crystal & case & method & remark & result \\
\hline
gas-phase reaction Pt(MeCp)Me3 + NH3 → Pt(MeCp)Me2(NH2) + CH4 & - & PBE0-D3(BJ) & not checked against measurements; the barrier from the reactants' complex may be much higher & activation enthalpy at 298 K (one step, from separated reactants) 183.4 kJ/mol; activation entropy at 298 K and 1 bar (one step, from separated reactants) -153 J/(mol K) \\
vapor-phase conversion of GeCl$_4$ and Al(CH$_3$)$_3$ into GeCl$_3$CH$_3$ and Al(CH$_3$)$_2$Cl by exchange of ligands & - & CCSD(T)//ωB97X-D3(BJ) & not checked against measurements; its basis overbinds saddles with such heavy atoms, so the barrier is probably too low & activation enthalpy at 298 K (from separated reactants, singlet path) 51.8 kJ/mol \\
vapor-phase conversion of Rh(CH$_2$CHCH$_2$)$_3$ and SiH(CH$_3$)$_3$ into RhH(CH$_2$CHCH$_2$)$_2$ and Si(CH$_2$CHCH$_2$)(CH$_3$)$_3$ by exchange of ligands & - & PBE0-D3(BJ)//ωB97X-D3(BJ) & not checked against measurements & activation enthalpy at 298 K (from separated reactants, singlet path) 119.3 kJ/mol \\
vapor-phase conversion of AlH(CH$_3$)$_2$ and SiH$_2$Cl$_2$ into AlH$_2$(CH$_3$) and SiHCl$_2$CH$_3$ by exchange of ligands & - & r2SCAN-D4//ωB97X-D3(BJ) & not checked against measurements & activation enthalpy at 298 K (from separated reactants, singlet path) 51.4 kJ/mol \\
homogeneous gas-phase protolytic reaction between BBr$_3$ and CH$_3$OH producing BBr$_2$OCH$_3$ and HBr & - & CCSD(T)//ωB97X-D3(BJ) & the same calculation in ωB97M-V missed its lab check on activation energies; its basis overbinds saddles with such heavy atoms, so the barrier is probably too low & activation enthalpy at 298 K (from separated reactants, singlet path) 10.7 kJ/mol \\
the gas-phase reaction SiHMe(OEt)2 + H2O → SiMe(OH)(OEt)2 + H2 & - & ωB97M(2)//PBE0-D3(BJ) & not checked against measurements; the barrier from the reactants' complex may be much higher & activation enthalpy at 298 K (one step, from separated reactants) 134.6 kJ/mol \\
gas-phase reaction Ti(NHMe)4 → TiH(NHMe)3 + HN=CH2 & - & CCSD(T)//ωB97M-V & not checked against measurements; the saddle lies below the separated products & activation enthalpy at 298 K (one step) 180.4 kJ/mol \\
gas-phase reaction Ru(tBu-amd)2(CO)2 + H2 → RuH(tBu-amd)(CO)2 + HtBu-amd & tBu-amd: N,N'-di-tert-butylacetamidinato & ωB97M-V//PBE0-D3(BJ) & not checked against measurements; oxidative addition wasn't searched & activation enthalpy at 298 K (one step, from separated reactants) 146.3 kJ/mol; Gibbs energy of activation at 298 K and 1 bar (one step, from separated reactants) 182 kJ/mol; Gibbs energy of activation at 500 K and 1 bar (one step, from separated reactants) 207 kJ/mol; Gibbs energy of activation at 700 K and 1 bar (one step, from separated reactants) 232 kJ/mol \\